Calculated properties

N12 gives MnFeGe2 [P4/mmm] (-0.75% biaxial strain in the (100) plane) an electronic DOS in a window of about ±0.2 eV centered on the Fermi energy of 0.753 states/eV per atom, a mean Fermi velocity ⟨v<sub>F</sub>⟩ of 2.988 10⁵ m/s, a spin polarisation near the Fermi level of -36.95 %, a largest local magnetic moment (spin contribution) of 0.617 μ_B, an E<sub>strain</sub> of 1.735 meV/atom and an average in-plane stress (tensile positive) of -2.860 GPa. rVV10 gives C<sub>12</sub>H<sub>12</sub>N<sub>2</sub>Po<sub>2</sub> [No. 2] a hole effective mass m<sub>h</sub>* harmonically averaged over directions of 0.543 mₑ, a Voigt–Reuss–Hill shear modulus of 5.29 GPa, a Young's modulus (Voigt–Reuss–Hill average) of 13.92 GPa and a Poisson's ratio (Hill) of 0.315.